First-principles data

When RuCo3 [P-6m2] is calculated with DFT-PBEsol, the electronic density of states near the Fermi level (within about 0.2 eV) is 1.024 states/eV per atom, the average electron speed at the Fermi level is 3.362 10⁵ m/s, the spin polarization P close to the Fermi level is -18.65 % and the largest single-site spin moment (m_max) is 1.659 Bohr magnetons.
We ran DFT-r2SCAN on the (110) surface of Y3RuAu2 [P4/mmm] (9.8 Å film) and found that its electronic density of states near the Fermi level (within about 0.2 eV) is 0.732 states/eV per atom.
When a (11-20) film of Ti2O3 (about 8 Å thick, with S for the outermost O) is calculated with DFT (LDA), the electronic density of states near the Fermi level (within about 0.2 eV) is 0.512 states/eV per atom.
We ran DFT-PBEsol on the (110) surface of Ni3Fe [P4/mmm] (5.2 Å film) and found that its electronic density of states near the Fermi level (within about 0.2 eV) is 1.344 states/eV per atom, its spin polarization P close to the Fermi level is -68.92 % and its largest single-site spin moment (m_max) is 3.017 Bohr magnetons.